Calculated properties

Within r²SCAN+rVV10 shifted to the HSE06 gap, C₁₈H₁₈Br₂N₂ in #14 is found to have a n (E ∥ b, λ = 589 nm) of 1.64, a refractive index (589 nm, 17° from c) of 1.75 and a RI at 589 nm (vibration direction 26° from a) of 2.14.
In1 Mg2 Nb1 Rh4 in #123 was studied in r²SCAN, where its electric field gradient Vzz at Nb equals 1.02 ×10²¹ V/m², its η of the EFG at Nb equals 0.00, its magnitude of e²qQ/h at the Nb site equals 7.87 MHz, its highest NQR transition frequency for Nb equals 1.31 MHz, its electric field gradient Vzz at Rh equals -4.15 ×10²¹ V/m² and its η of the EFG at Rh equals 0.97.
C14H12N2O3 in Cc was studied in r²SCAN+rVV10, where its average volume per atom equals 9 Å³/atom.
Within r²SCAN+U, Ag3 Ni3 O8 Te1 in #12 is found to have an elastic stiffness constant C44 of 7.5 GPa, an elastic stiffness constant C55 of 4.4 GPa, an elastic stiffness constant C66 of 65.7 GPa, an elastic stiffness constant C15 of -1.3 GPa, an elastic stiffness constant C25 of -4.0 GPa and an elastic stiffness constant C35 of -10.8 GPa.
Co1 Fe1 S3 in #36 was studied in r²SCAN, where its N(EF) equals 0.25 per eV per atom.
Within r²SCAN, HfZrFeCu in F-43m is found to have a mean Hf Bader volume of 15.3 Å^3, a mean Zr Bader volume of 14.7 Å^3, a mean Fe Bader volume of 19.0 Å^3 and a mean Cu Bader volume of 17.4 Å^3.
Bi1 La1 O2 Pu1 in #107 was studied in r²SCAN, where its Fermi-level density of states g(EF) in the presence of SOC equals 0.29 per eV per atom.
Fe3Al4 in I4/mmm was studied in r²SCAN, where its ε2 at 3 eV excluding the intraband (Drude) term equals 19 and its ε2 at 5 eV excluding the intraband (Drude) term equals 13.
Ca1 Pt1 Y2 in #63 was studied in r²SCAN, where its average volume per atom equals 29 Å³/atom.
Within r²SCAN+rVV10, Ga1 P1 Se3 Te1 in #1 is found to have an elastic stiffness constant C11 of 44.5 GPa, an elastic stiffness constant C12 of 4.5 GPa, an elastic stiffness constant C13 of 26.1 GPa, an elastic stiffness constant C22 of 37.4 GPa, an elastic stiffness constant C23 of 23.2 GPa and an elastic stiffness constant C33 of 41.4 GPa.
Ge3 Se4 in #12 was studied in HSE06, where its computed band gap Eg equals 0.0 eV.
Hf4 P1 Rh12 in #229 was studied in r²SCAN, where its CIELAB lightness equals 78, its CIELAB a* (+ red, − green) equals -3, its CIE b* equals -3 and its CIELAB chroma C* equals 4.
Within HSE06, Ba3GdLuS6 in R-3c is found to have a computed band gap Eg of 3.0 eV.
Bi1 La1 O7 Ru2 in #74 was studied in r²SCAN, where its bulk modulus B equals 190 GPa.
Within r²SCAN, PrNiGa2 in Cmmm is found to have a CIELAB lightness of 73, a CIELAB a* (+ red, − green) of -1, a CIE b* of 7 and a CIELAB chroma C* of 7.
Within r²SCAN, the Mössbauer hyperfine parameters of 99Ru in Fe1 Ge1 Ru1 V1 in #216 is found to have a Ru isomer shift δ (vs. Ru metal) of -0.26 mm/s, an eQV_zz(Ru) of -0.02 mm/s, an electric field gradient Vzz at Ru of -0.23 ×10²¹ V/m² and a η of the EFG at Ru of 0.00.